Computed values

Compound  Space group  Method  D_calc [g/cm3]  E_coh per atom [eV/atom]
AlBeCuSi2S7  P61  r2SCAN  2.46  4.26